Calculated properties

r2SCAN run on Sc2Rh4Pt2B (scandium rhodium platinum boride) in I4/mmm, (101) surface, slab thickness = 9.2 Å finished: work function = 4.81 eV
r2SCAN run on L12 Pd3Ti, (311) surface, slab thickness = 3.5 Å finished: work function = 4.36 eV